Computed values

We ran DFT (LDA) on the neutral point defect V_Mo (site 4 of 4) in ordered MoS0.25Se1.75 in P3m1 (36-atom cell) (remark: doubtful: the moment doesn't fit the electron count, so bands are partly filled on this k-mesh) and found that its net spin moment of the cell is 0.655 μB and its largest spin moment on one atom is 0.106 μB.
When the point defect C_N (site 2 of 8) in ordered Si2.5Ge0.5N4 in Pm (1 in 16) is calculated with DFT-PBE, the net spin moment of the cell is 1 μB and the largest spin moment on one atom is 0.231 μB.
When the neutral point defect V_Ti in a sheet of TiS2 (48-atom cell) is calculated with DFT-HSE06 (remark: doubtful: a hybrid seldom loses a moment, so this one has probably kept a false state from its start), the net spin moment of the cell is 0.000 μB and the largest spin moment on one atom is 0.000 μB.
We ran DFT-r2SCAN on the point defect Cd_Ga (site 3 of 3) in ordered In0.5Ga0.5P in P3m1 (11.1% Cd) (remark: doubtful) and found that its net spin moment of the cell is 0.228 μB and its largest spin moment on one atom is 0.020 μB.
We ran DFT-PBEsol on the neutral point defect V_Si (site 5 of 5) in SnSi5C6 in P3m1 (36-atom cell) (remark: doubtful: the moment doesn't fit the electron count, so bands are partly filled on this k-mesh) and found that its net spin moment of the cell is 1.083 μB and its largest spin moment on one atom is 0.243 μB.
We ran DFT (LDA) on the neutral point defect V_Zr in ordered Hf0.5Zr0.5O2 in P-4m2 (under -0.75% of biaxial strain in the (001) plane, 24-atom cell) and found that its net spin moment of the cell is 4 μB and its largest spin moment on one atom is 0.359 μB.
We ran SCAN on Cu substituting for Mn in rhodochrosite (MnCO3) in R-3c (1 in 8) and found that its net spin moment of the cell is 4 μB and its largest spin moment on one atom is 4.572 μB.
We ran DFT (LDA) on the point defect Cl_Se (site 1 of 4) in ordered In0.75Ga0.25Se in P3m1 (1 in 16) (remark: doubtful) and found that its net spin moment of the cell is 0.415 μB and its largest spin moment on one atom is 0.027 μB.
When the neutral point defect P_i in AlGa3PAs2Sb in P1 (32-atom cell) is calculated with r2SCAN+D3(BJ)-ATM, the net spin moment of the cell is 1 μB and the largest spin moment on one atom is 0.216 μB.
When the neutral point defect V_Si (site 4 of 4) in PbSi4C5 in R3m (30-atom cell) is calculated with vdW-DF-C09 (remark: doubtful: the moment doesn't fit the electron count, so bands are partly filled on this k-mesh), the net spin moment of the cell is 1.71 μB and the largest spin moment on one atom is 0.370 μB.
We ran DFT-PBE on Li8BC7 in C2/m (far pair) and found that its net spin moment of the cell is 2 μB and its largest spin moment on one atom is 0.597 μB.
When the point defect P_Se in CdCr2Se4 in I41/amd (1 in 16) is calculated with DFT-PBEsol, the net spin moment of the cell is 23 μB and the largest spin moment on one atom is 2.927 μB.
We ran RPBE on the point defect Au_Cd in CdHgSTe in Pmm2 (under +2% of biaxial strain in the (001) plane ({001} on the underlying tetragonal axes), 12.5% Au) (remark: doubtful) and found that its net spin moment of the cell is 0.499 μB and its largest spin moment on one atom is 0.080 μB.
We ran DFT-PBE on a neutral Al vacancy in wurtzite AlN in P63mc (36-atom cell) and found that its net spin moment of the cell is 3 μB and its largest spin moment on one atom is 0.629 μB.
When the point defect B_Si in SiS2 in P21/c (1 in 12) is calculated with PBEsol+D3(BJ), the net spin moment of the cell is 1 μB and the largest spin moment on one atom is 0.154 μB.
We ran DFT-HSE06 on the neutral point defect V_Si (site 1 of 4) in ordered Sn0.2Si0.8C in P3m1 (30-atom cell) (remark: doubtful: the moment doesn't fit the electron count, so bands are partly filled on this k-mesh) and found that its net spin moment of the cell is 1.111 μB and its largest spin moment on one atom is 0.365 μB.
We ran DFT-PBE on the point defect Ag_Cd in CdAl2HfO6 in P-3m1 (1 in 4) and found that its net spin moment of the cell is 0.999 μB and its largest spin moment on one atom is 0.433 μB.
When the point defect Se_Br in P-AuBr (under +1.2% of biaxial strain in the (001) plane, 1 in 16) is calculated with DFT-r2SCAN, the net spin moment of the cell is 0.938 μB and the largest spin moment on one atom is 0.375 μB.
When the point defect Si_P (site 5 of 6) in In2GaP3 in P3m1 (4.17% Si) is calculated with DFT-PBEsol (remark: doubtful), the net spin moment of the cell is 0.309 μB and the largest spin moment on one atom is 0.028 μB.
We ran DFT (LDA) on the point defect Cl_O (site 3 of 10) in YScSiO5 in C2 (1 in 20) and found that its net spin moment of the cell is 1 μB and its largest spin moment on one atom is 0.347 μB.
We ran PBE+rVV10L on a neutral W vacancy (next to 6 Te) in WSTe in P-6m2 (36-atom cell) (remark: doubtful) and found that its net spin moment of the cell is 0.370 μB and its largest spin moment on one atom is 0.036 μB.
When the point defect Si_Bi in a sheet of BiTeI (under +0.75% of biaxial strain in its plane, 25% Si) is calculated with DFT-PBE, the net spin moment of the cell is 1 μB and the largest spin moment on one atom is 0.189 μB.
When Mg substituting for Cr in NaCrSe2 in R-3m (14.3% Mg) is calculated with DFT-PBEsol, the net spin moment of the cell is 17 μB and the largest spin moment on one atom is 2.907 μB.
We ran AM05 on the point defect Ta_Hf in tetragonal HfO2 (under -2% of biaxial strain in the (001) plane, 1 in 8) and found that its net spin moment of the cell is 1 μB and its largest spin moment on one atom is 0.671 μB.
We ran PBE+D3(BJ) on As substituting for S (site 3 of 4) in Sb4S4BrI3 in Pm (1 in 8) (remark: doubtful) and found that its net spin moment of the cell is 1 μB.
We ran rev-vdW-DF2 on a neutral Re vacancy in ReNCl4 in I4 (24-atom cell) and found that its net spin moment of the cell is 0.997 μB and its largest spin moment on one atom is 0.437 μB.
When the point defect H_O (site 3 of 3) in TlVO3 in Pbcm (1 in 24) is calculated with DFT-r2SCAN, the net spin moment of the cell is 1 μB and the largest spin moment on one atom is 0.611 μB.
We ran r2SCAN+D3(BJ)-ATM on the neutral point defect N_i in In5GaN6 in Pmm2 (24-atom cell) (remark: doubtful: the moment doesn't fit the electron count, so bands are partly filled on this k-mesh) and found that its net spin moment of the cell is 1.547 μB and its largest spin moment on one atom is 0.304 μB.
When the neutral point defect O_i in MnGeO3 in R3c (40-atom cell) is calculated with DFT-PBE, the net spin moment of the cell is 0.074 μB and the largest spin moment on one atom is 3.970 μB.
When the neutral point defect V_Zn in ordered Cd0.5Zn0.5S in P3m1 (36-atom cell) is calculated with DFT-r2SCAN (remark: doubtful: the moment doesn't fit the electron count, so bands are partly filled on this k-mesh), the net spin moment of the cell is 1.5 μB and the largest spin moment on one atom is 0.178 μB.
When the neutral point defect v_Cl (6-fold site) in Li6VCl8 Suzuki phase (30-atom cell) is calculated with DFT-r2SCAN, the net spin moment of the cell is 6.999 μB and the largest spin moment on one atom is 2.643 μB.
We ran DFT-PBE on the neutral point defect V_P in a sheet of H2P2ZrO6 (33-atom cell) and found that its net spin moment of the cell is 1 μB and its largest spin moment on one atom is 0.409 μB.